* Ba3Sr5Pb16 (space group Pm): mBEEF DOS near EF (about ±0.4 eV) 0.436 states/eV per atom
* TiVPd8 (space group P4/m): LDA DOS near EF (about ±0.4 eV) 1.032 states/eV per atom, max. atomic spin moment ms 0.004 Bohr magnetons
* Ga4As3N (space group P-43m): r2SCAN DOS near EF (about ±0.4 eV) 0.144 states/eV per atom, enthalpy of mixing ΔH_mix from the F-43m end members GaAs and GaN 217.7 meV per atom
* Y6Pd2Li3Ag (space group I4mm): SCAN DOS near EF (about ±0.4 eV) 0.788 states/eV per atom
* Sb3AlP3As (space group Amm2): HLE17 DOS near EF (about ±0.4 eV) 0.264 states/eV per atom
* Rb2TaF4 (space group Fmmm): HSE06 DOS near EF (about ±0.4 eV) 0.335 states/eV per atom
* Ta2Nb3VN6 (space group P-6m2): LAK DOS near EF (about ±0.4 eV) 0.254 states/eV per atom
* Y6In2GaP3 (space group C2/m), (010) biaxial strain, ε = -0.5%: PBEsol DOS near EF (about ±0.4 eV) 0.493 states/eV per atom, total energy per atom referenced to zero strain 0.463 meV per atom, avg. in-plane stress (+ = tension) -0.651 GPa
* Fe4AlGaB4 (space group C2/m): LDA DOS near EF (about ±0.4 eV) 0.440 states/eV per atom, spin polarisation of the electronic states near the Fermi level -13.82 %, max. atomic spin moment ms 1.420 Bohr magnetons
* ZrPt6Si4 (space group P-6m2): optB88-vdW DOS near EF (about ±0.4 eV) 0.357 states/eV per atom
* Ba2CuPdSn6 (space group Amm2): r²SCAN+SOC DOS near EF (about ±0.4 eV) 0.331 states/eV per atom
* FeRuPt4 (space group Cmmm): PBEsol DOS near EF (about ±0.4 eV) 0.987 states/eV per atom, spin polarisation of the electronic states near the Fermi level 4.81 %, highest phonon frequency at q = 0 for the cell used in the calculation 250.0 1/cm, max. atomic spin moment ms 2.988 Bohr magnetons, enthalpy of mixing ΔH_mix from the I4/mmm end members RuPt2 and FePt2 8.436 meV per atom